Computed values

We ran GGA-PBEsol on Pb2HfTiO6 [Amm2] and found that its lowest optical-branch frequency at the BZ center (negative for an imaginary mode) is 19.52 cm^-1.
We ran GGA-PBE on SnGeO4 [Pmn21] and found that its lowest optical-branch frequency at the BZ center (negative for an imaginary mode) is 114.0 cm^-1.
When HgO [P3221] is calculated with PBE+D3(BJ), the lowest optical-branch frequency at the BZ center (negative for an imaginary mode) is 37.76 cm^-1, the average electronic part of the relative permittivity is 6.172 and the long-wavelength index of refraction (isotropic average) is 2.484. Measurements on HgO (phase not stated) find a refractive index of 2.37 (at 589 nm, lower of two listed values).
We ran PET-MAD-S 1.6 (machine-learned potential) on In3P2As [C222] and found that its lowest optical-branch frequency at the BZ center (negative for an imaginary mode) is 57.33 cm^-1.
When Ge3Si5 [Pmm2] is calculated with AM05, the lowest optical-branch frequency at the BZ center (negative for an imaginary mode) is 79.65 cm^-1.
When moncheite (PtTe2) (+3% uniaxial deformation along [0001]) is calculated with rev-vdW-DF2, the lowest optical-branch frequency at the BZ center (negative for an imaginary mode) is 103.0 cm^-1.
We ran PET-OMat-S (machine-learned potential) on NbCoSi2 [P4/mmm] and found that its lowest optical-branch frequency at the BZ center (negative for an imaginary mode) is -109.6 cm^-1.
When YSc2N3 [Immm] is calculated with GGA-PBE, the lowest optical-branch frequency at the BZ center (negative for an imaginary mode) is 134.3 cm^-1.
When a nanosheet of TaSe2 is calculated with GGA-PBE, the lowest optical-branch frequency at the BZ center (negative for an imaginary mode) is 130.5 cm^-1.
We ran PET-OMAD-S (machine-learned potential) on Ge7Si [Amm2] (shear strain of +2.25% between the [001] and [100] directions) and found that its lowest optical-branch frequency at the BZ center (negative for an imaginary mode) is 57.53 cm^-1.
We ran MACE-MPA-0 (machine-learned potential) on AgSbSeTe [P3m1] and found that its lowest optical-branch frequency at the BZ center (negative for an imaginary mode) is 44.77 cm^-1.
We ran PET-OMat-S (machine-learned potential) on Mg4MoN4 [P-43m] and found that its lowest optical-branch frequency at the BZ center (negative for an imaginary mode) is 171.2 cm^-1.